Simulation summary

| Crystal | Space group | Case | Theory | Remark | Result |
|---|---|---|---|---|---|
| tetragonal Ti-Cu compound Ti$_2$Cu | I4/mmm | structure optimized with r2SCAN | r²SCAN + Boltzmann transport with a constant mean free path | this method missed its lab check | weak-field ordinary Hall coefficient at 295 K with the magnetic field along the a axis 5.47 ×10⁻¹⁰ m³/C; 295 K low-field ordinary Hall coefficient (B along c, electrons negative, holes positive) 1.34 ×10⁻¹⁰ m³/C; ordinary Hall coefficient R$_0$ in the weak-field limit at 295 K, averaged over directions (negative for electron-like carriers) 4.09 ×10⁻¹⁰ m³/C |
| Zr5Al4 | P63/mcm | r2SCAN structure | r²SCAN + Boltzmann transport with a constant mean free path | this method missed its lab check; so anisotropic that a polycrystal's value can lie far from the mean | weak-field ordinary Hall coefficient at 295 K with the magnetic field along the a axis -0.818 ×10⁻¹⁰ m³/C; 295 K low-field ordinary Hall coefficient (B along c, electrons negative, holes positive) 12.2 ×10⁻¹⁰ m³/C; ordinary Hall coefficient R$_0$ in the weak-field limit at 295 K, averaged over directions (negative for electron-like carriers) 3.52 ×10⁻¹⁰ m³/C |
| alpha-ZrSi | Pnma | r2SCAN structure, axes b < c < a | LAK + Boltzmann transport with a constant relaxation time | the same calculation in r2SCAN missed its lab check on Hall coefficients for a constant mean free path; a component's sign depends on the scattering that is assumed | weak-field ordinary Hall coefficient at 295 K with the magnetic field along the a axis -13.5 ×10⁻¹⁰ m³/C; ordinary Hall coefficient R$_0$ at 295 K in a weak field parallel to b (negative for electron-like carriers) -27.5 ×10⁻¹⁰ m³/C; 295 K low-field ordinary Hall coefficient (B along c, electrons negative, holes positive) -9.44 ×10⁻¹⁰ m³/C; ordinary Hall coefficient R$_0$ in the weak-field limit at 295 K, averaged over directions (negative for electron-like carriers) -16.8 ×10⁻¹⁰ m³/C |
| monoclinic Rb$_3$Cu$_8$S$_6$ (rubidium copper sulfide) | C2/m | r2SCAN-optimized geometry with lattice parameters b < c < a | r²SCAN with spin–orbit coupling + Boltzmann transport with a constant relaxation time | the same calculation in r2SCAN missed its lab check on Hall coefficients for a constant mean free path; so anisotropic that a polycrystal's value can lie far from the mean | ordinary Hall coefficient R$_0$ in the weak-field limit at 295 K, averaged over directions (negative for electron-like carriers) -6.88 ×10⁻¹⁰ m³/C |
| orthorhombic ZrAs$_2$ (zirconium arsenide) | Pnma | at the r2SCAN equilibrium geometry, lattice constants ordered b < a < c | LAK + Boltzmann transport with a constant relaxation time | the same calculation in r2SCAN missed its lab check on Hall coefficients for a constant mean free path; the mean Hall coefficient's sign depends on the scattering that is assumed; so anisotropic that a polycrystal's value can lie far from the mean | weak-field ordinary Hall coefficient at 295 K with the magnetic field along the a axis 44.8 ×10⁻¹⁰ m³/C; ordinary Hall coefficient R$_0$ at 295 K in a weak field parallel to b (negative for electron-like carriers) -27.6 ×10⁻¹⁰ m³/C; 295 K low-field ordinary Hall coefficient (B along c, electrons negative, holes positive) 2.27 ×10⁻¹⁰ m³/C; ordinary Hall coefficient R$_0$ in the weak-field limit at 295 K, averaged over directions (negative for electron-like carriers) 6.49 ×10⁻¹⁰ m³/C |
| L12 Cu$_3$Au | Pm$\bar{3}$m | - | r²SCAN + Boltzmann transport with electron-phonon scattering | this method missed its lab check on Hall coefficients for a constant mean free path | ordinary R$_H$ (295 K, B → 0) 0.548 ×10⁻¹⁰ m³/C; phonon-limited Hall mobility μ$_H$ at 295 K 18 cm² V⁻¹ s⁻¹ |
| orthorhombic Hf-Bi compound HfBi$_2$ | Pnnm | DFT-r2SCAN optimised structure, c$_0$ < a$_0$ < b$_0$ | LAK + Boltzmann transport with a constant relaxation time | the same calculation in r2SCAN missed its lab check on Hall coefficients for a constant mean free path; without dispersion, so weakly bound layers or chains may lie too far apart; the mean Hall coefficient's sign depends on the scattering that is assumed; so anisotropic that a polycrystal's value can lie far from the mean | weak-field ordinary Hall coefficient at 295 K with the magnetic field along the a axis 8.19 ×10⁻¹⁰ m³/C; ordinary Hall coefficient R$_0$ at 295 K in a weak field parallel to b (negative for electron-like carriers) -7.24 ×10⁻¹⁰ m³/C; 295 K low-field ordinary Hall coefficient (B along c, electrons negative, holes positive) -12.3 ×10⁻¹⁰ m³/C; ordinary Hall coefficient R$_0$ in the weak-field limit at 295 K, averaged over directions (negative for electron-like carriers) -3.77 ×10⁻¹⁰ m³/C |
| hexagonal MgNi$_6$Ge$_6$ (magnesium nickel germanide) | P6/mmm | structure optimized with r2SCAN | HSE06 + Boltzmann transport with a constant mean free path | the same calculation in r2SCAN missed its lab check; so anisotropic that a polycrystal's value can lie far from the mean | weak-field ordinary Hall coefficient at 295 K with the magnetic field along the a axis -1.31 ×10⁻¹⁰ m³/C; 295 K low-field ordinary Hall coefficient (B along c, electrons negative, holes positive) -5.50 ×10⁻¹⁰ m³/C; ordinary Hall coefficient R$_0$ in the weak-field limit at 295 K, averaged over directions (negative for electron-like carriers) -2.71 ×10⁻¹⁰ m³/C |
| tetragonal La-Cu-Sn compound LaCu$_2$Sn$_2$ | P4/nmm | structure optimized with r2SCAN | r²SCAN with spin–orbit coupling + Boltzmann transport with a constant relaxation time | the same calculation in r2SCAN missed its lab check on Hall coefficients for a constant mean free path | weak-field ordinary Hall coefficient at 295 K with the magnetic field along the a axis 3.96 ×10⁻¹⁰ m³/C; 295 K low-field ordinary Hall coefficient (B along c, electrons negative, holes positive) 1.93 ×10⁻¹⁰ m³/C; ordinary Hall coefficient R$_0$ in the weak-field limit at 295 K, averaged over directions (negative for electron-like carriers) 3.29 ×10⁻¹⁰ m³/C |
| beta-WB | - | DFT-r2SCAN optimised structure, c$_0$ < a$_0$ < b$_0$ | HSE06 + Boltzmann transport with a constant mean free path | the same calculation in r2SCAN missed its lab check | weak-field ordinary Hall coefficient at 295 K with the magnetic field along the a axis -0.405 ×10⁻¹⁰ m³/C; ordinary Hall coefficient R$_0$ at 295 K in a weak field parallel to b (negative for electron-like carriers) -0.530 ×10⁻¹⁰ m³/C; 295 K low-field ordinary Hall coefficient (B along c, electrons negative, holes positive) -1.15 ×10⁻¹⁰ m³/C; ordinary Hall coefficient R$_0$ in the weak-field limit at 295 K, averaged over directions (negative for electron-like carriers) -0.693 ×10⁻¹⁰ m³/C |
| tetragonal LuNi$_4$P$_2$ (lutetium nickel phosphide) | P4$_2$/mnm | structure optimized with r2SCAN | r²SCAN with spin–orbit coupling + Boltzmann transport with a constant mean free path | the same calculation in r2SCAN missed its lab check | weak-field ordinary Hall coefficient at 295 K with the magnetic field along the a axis 1.33 ×10⁻¹⁰ m³/C; 295 K low-field ordinary Hall coefficient (B along c, electrons negative, holes positive) 5.82 ×10⁻¹⁰ m³/C; ordinary Hall coefficient R$_0$ in the weak-field limit at 295 K, averaged over directions (negative for electron-like carriers) 2.83 ×10⁻¹⁰ m³/C |
| orthorhombic Ta-Ni compound TaNi$_3$ | Pmmn | r²SCAN geometry, a < c < b setting | r²SCAN with spin–orbit coupling + Boltzmann transport with a constant mean free path | the same calculation in r2SCAN missed its lab check; so anisotropic that a polycrystal's value can lie far from the mean | weak-field ordinary Hall coefficient at 295 K with the magnetic field along the a axis 3.19 ×10⁻¹⁰ m³/C; ordinary Hall coefficient R$_0$ at 295 K in a weak field parallel to b (negative for electron-like carriers) -0.333 ×10⁻¹⁰ m³/C; 295 K low-field ordinary Hall coefficient (B along c, electrons negative, holes positive) 0.118 ×10⁻¹⁰ m³/C; ordinary Hall coefficient R$_0$ in the weak-field limit at 295 K, averaged over directions (negative for electron-like carriers) 0.992 ×10⁻¹⁰ m³/C |
| orthorhombic Lu-Os compound Lu$_3$Os | Pnma | DFT-r2SCAN optimised structure, c$_0$ < a$_0$ < b$_0$ | r²SCAN with spin–orbit coupling + Boltzmann transport with a constant relaxation time | the same calculation in r2SCAN missed its lab check on Hall coefficients for a constant mean free path | weak-field ordinary Hall coefficient at 295 K with the magnetic field along the a axis -3.70 ×10⁻¹⁰ m³/C; ordinary Hall coefficient R$_0$ at 295 K in a weak field parallel to b (negative for electron-like carriers) -15.8 ×10⁻¹⁰ m³/C; 295 K low-field ordinary Hall coefficient (B along c, electrons negative, holes positive) -3.12 ×10⁻¹⁰ m³/C; ordinary Hall coefficient R$_0$ in the weak-field limit at 295 K, averaged over directions (negative for electron-like carriers) -7.54 ×10⁻¹⁰ m³/C |
| hexagonal Lu-Ni-Pb compound Lu$_5$NiPb$_3$ | P6$_3$/mcm | structure optimized with r2SCAN | r²SCAN with spin–orbit coupling + Boltzmann transport with a constant mean free path | the same calculation in r2SCAN missed its lab check | weak-field ordinary Hall coefficient at 295 K with the magnetic field along the a axis -6.72 ×10⁻¹⁰ m³/C; 295 K low-field ordinary Hall coefficient (B along c, electrons negative, holes positive) -7.08 ×10⁻¹⁰ m³/C; ordinary Hall coefficient R$_0$ in the weak-field limit at 295 K, averaged over directions (negative for electron-like carriers) -6.84 ×10⁻¹⁰ m³/C |
| SrPt2 | Fd-3m | r2SCAN structure | LAK + Boltzmann transport with a constant mean free path | the same calculation in r2SCAN missed its lab check; the mean Hall coefficient's sign depends on the scattering that is assumed | ordinary R$_H$ (295 K, B → 0) -2.04 ×10⁻¹⁰ m³/C |
| cubic Mg-Cu-In compound MgCu$_4$In | F$\bar{4}$3m | structure optimized with r2SCAN | r²SCAN with spin–orbit coupling + Boltzmann transport with a constant mean free path | the same calculation in r2SCAN missed its lab check; the mean Hall coefficient's sign depends on the scattering that is assumed | ordinary R$_H$ (295 K, B → 0) 0.733 ×10⁻¹⁰ m³/C |